DFT results

crystal & case & method & remark & result \\
\hline
amorphous WO3 with 4.1 OH per nm² (a model of tungsten's native oxide) & reaction [C4H12NSi]H* + HfCl4 → [C4H12NSi]HfCl3* + HCl at a full inhibitor layer of bis(dimethylamino)dimethylsilane (bound by SiMe2(NMe2)2 + 2 H* → SiC4H13N* + C2H7N; 2.0 per nm²), 1.46 nm² cell & ωB97M-V//r2SCAN+rVV10 & not checked against measurements; from a constrained structure, not a true saddle; one patch of a glass that a learned potential made; other bonds change too; the products lie above the transition state; the reference layer relaxed to a lower form & transition-state energy (relative to the separated reactants) -0.11 eV \\
silicon (001)-2x1 passivated with hydrogen except at the sites involved & reaction B(CH3)3(g) → B(CH3)2* + CH3* (dissociative adsorption) at the two atoms of one dimer (bare Si and bare Si), simulation cell of area 2.36 nm² & r2SCAN+rVV10 & - & change in the cell's outward dipole (at the transition state, from the surface before the step) -0.05 e Å; Hirshfeld charge of the reacting B atom (at the transition state) 0.02 e; Hirshfeld charge of the reacting C atom (at the transition state) -0.14 e; change in the cell's outward dipole (with the products adsorbed, from the surface before the step) 0.35 e Å \\
CHCHC* fragmentation step giving CHC* + CH* on a HfN(100) slab with an Hf/N mixed termination & - & optB88-vdW//rev-vdW-DF2 & not checked against measurements; the program warned about an electronic state & reaction energy (each species adsorbed separately) 0.83 eV \\
clean, distorted cubic TaN(100) surface & surface Ta atom (bonded to 5 N, and to F of the adsorbate; 0.5 Å below the adsorbate-free surface's top heavy atom; one of 3 alike) beside reacted ClF3 (split into Cl (on Ta) and 3 × F (on Ta)), surface coverage 0.65 nm⁻² & r2SCAN+rVV10 & the thin slab distorts; the surface is metastable, as it has a lower form; other products may be lower & shortest bond length Ta-N 2.19 Å; longest bond length Ta-N 2.32 Å; bond length Ta-F (to the adsorbate) 1.90 Å \\
bare TiN(100) & reaction [CH3O]* + Mo(PhEt)2 → [CH3O]Mo(PhEt)* + PhEt (Mo(PhEt)2 = bis(ethylbenzene)molybdenum) at a full inhibitor layer of trimethoxy(propyl)silane (bound by Si(nPr)(OMe)3 → SiC5H13O2* + CH3O*; 1.7 per nm²), 1.78 nm² cell, gas at 10 Pa & transition-state theory on r2SCAN+rVV10 & not checked against measurements; no saddle was found; the products lie above the transition state; with estimated vibrations & log10 of the reaction probability per collision (250 °C) -17.2 \\
pre-reactive complex of the abstraction RuOF4 + CH3 → RuOF3 + CH3F in the gas phase & doublet state & PW6B95-D3(BJ)//ωB97X-D3(BJ) & not checked against measurements & enthalpy at 298 K relative to the separated reactants -15.7 kJ/mol \\
AlClI(ads) → AlI(ads) + Cl(ads) on RhAl(110) with mixed Al/Rh termination & - & harmonic transition-state theory on rev-vdW-DF2 & this method missed its lab check on barriers; a lower path, on which other bonds change too, may exist & log10 of the backward rate constant in s⁻¹ (300 °C, per site at unit coverages) 9.0 \\
germanium-I & defect pair of substitutional B and F in an interstitial position (B_Ge–F_i), most stable configuration of each charge state & r²SCAN & the pair may not be bound & lowest principal value of the elastic dipole (positive if it expands the crystal) (charge -2, Fermi level at the valence band top) -6.6 eV; middle principal value of the elastic dipole (positive if it expands the crystal) (charge -2, Fermi level at the valence band top) -6.2 eV; highest principal value of the elastic dipole (positive if it expands the crystal) (charge -2, Fermi level at the valence band top) -5.6 eV \\
perfect crystal of bcc Mo & pulled normal to (321) at 0 K with the lateral lattice held and no shear, in its smallest cell, which allows no slip & r²SCAN & - & mean lateral stress (at the highest normal stress, tension positive) 29.6 GPa \\
gas-phase ion-pair formation e⁻ + SiH2(nBu) → SiH(nBu)⁺ + H⁻ + e⁻ & - & B2GP-PLYP-D3(BJ)//ωB97X-D3(BJ) & not checked against measurements & thermochemical threshold energy at 0 K 9.81 eV \\
amorphous SiO2 & one CO molecule & r2SCAN+rVV10 & not checked against measurements; a learned potential made the glass & barrier to permeation (highest point of the easiest path through the glass, relative to the free gas, median over 5 cells) 0.69 eV; barrier to permeation with zero-point energy (highest point of the easiest path through the glass, relative to the free gas, median over 5 cells) 0.74 eV; barrier to diffusion (highest point of the easiest path through the glass, relative to the lowest site, median over 5 cells) 0.99 eV; barrier to diffusion with zero-point energy (highest point of the easiest path through the glass, relative to the lowest site, median over 5 cells) 1.02 eV \\
initially bare (110)-oriented InP after a surface uptake of 0.7 × 10¹⁴ HBr/cm² & cell area 1.47 nm² & r2SCAN+rVV10 & this method missed its lab check on level shifts & highest occupied level of the slab's upper half (relative to vacuum) -5.71 eV; lowest unoccupied level of the slab's upper half (relative to vacuum) -4.24 eV \\